Simulation summary

amorphous InGaZnO4 (cooled at 3 K/ps), O atom (bonded to 2 In, 1 Ga and 1 Zn; to 2 In and 1 Ga without the defect; 2.52 Å from the defect) at interstitial H (charge -1; as a hydroxyl; nearest metals Zn at 2.5 Å, Ga at 2.7 Å, Ga at 2.8 Å, Zn at 2.8 Å and In at 2.9 Å) by DFT (r2SCAN) (remark: such values missed their lab check; a learned potential made the glass; metals trap two of the electrons, and in HSE06 such forms are almost never as stable as charge +1) -> quadrupole coupling C_Q of ¹⁷O 2.57 MHz, field-gradient asymmetry η 0.61